Simulation summary

At the HSE level, Co substituting for Al in Mg3GaAlN4 (space group Cc) (1 in 4) shows a substitutional energy of 3.40 eV.